1. interstitial H near the interface of Al2O3 on Al0.25Ga0.75N(0001), 4.6 Å into the Al0.25Ga0.75N from interface 1, the Ga face, (0001), of Al0.25Ga0.75N against Al2O3, bonded to 1 N at charge +1, bonded to 1 Al + 2 Ga at charge -1: TASK (remark: one site in one model; a metastable level in HSE06; the H stays a proton, with its electrons on the stack's own atoms; the same calculation in HSE06 missed its lab check) transition level above valence band of Al0.25Ga0.75N (+1/0) 3.57 eV
2. interstitial H near the interface of Si₃N₄ on the polar faces of Al₀.₂₅Ga₀.₇₅N, inside the a-Si₃N₄ film, 5.4 Å from its boundary with nitrogen-face Al₀.₂₅Ga₀.₇₅N(0001̄) (interface no. 2), bonding partners 1 N at net charge +1, 1 Si at net charge -1: HISS (remark: one site in one model; one charge is only metastable; includes a wider rearrangement of the stack; not converged with the cell's size; the same calculation in HSE06 missed its lab check) transition level above valence band of Al0.25Ga0.75N (+1/0) 4.92 eV